DFT (r2SCAN) run on Fe2PtNi (R-3m) (remark: without LO-TO splitting) finished: highest zone-center phonon frequency = 262 cm⁻¹